Formula  Symmetry  System  Theory  Calculated smallest valence-to-conduction band gap at the same k-point [eV]
ordered Mg0.2Zn0.8S  R3m, no. 160  -  r2SCAN+D3(BJ)  2.691
In3Ga2AlP6  C2, no. 5  -  HSEsol  2.004
SnSi5  P3m1, no. 156  at a pressure of 3 GPa  HSE06  1.091
Ga3As2P  P3m1, no. 156  -  HSE06  1.772
ordered Sn0.5Ge0.25Si0.25  R3m, no. 160  at a pressure of 0.5 GPa  PBEsol0  1.098
ordered Si0.875Ge0.125  P-43m, no. 215  -  HSE06  0.983
SnSi5Ge6  C2, no. 5  +2% strain applied along the [010] axis  HSE06@PBE  0.955
CaAl2HfO6  Imm2, no. 44  -  HSE06@PBE  6.013
ordered Ge0.5Si0.5O2  Cmmm, no. 65  +4.5% shear, axes [001] and [010]  GW (G₀W₀@PBE)  5.012
LiBaAs  P-6m2, no. 187  ε_biax = +2.4% in the (0001) plane, all other strains zero  HSE06  1.199
TaNbO5  Cm  -  HSE06@PBE  4.751
ordered Ge1.5Si1.5N4  R3, no. 146  +2.25% equibiaxial strain in (0001)  LDA  3.034